Simulation summary

the homogeneous gas reaction SiBr$_4$ + H → SiBr$_3$ + HBr (abstraction by H) was studied in ωB97X-D3(BJ), where its reaction entropy at 298 K and 1 bar equals 62.8 J/(mol K) and its zero-point contribution to the reaction enthalpy equals 12.0 kJ/mol.
Within ωB97X-D3(BJ), the gas-phase reaction CoCp(CO) + C6H5OH → CoH(OC6H5)Cp(CO) (second reactant: a molecular model of a phenolic hydroxyl; surface modeled: an oxidised carbon mask, or a resist) is found to have a reaction entropy at 298 K and 1 bar of -198.5 J/(mol K) and a zero-point contribution to the reaction enthalpy of 0.6 kJ/mol.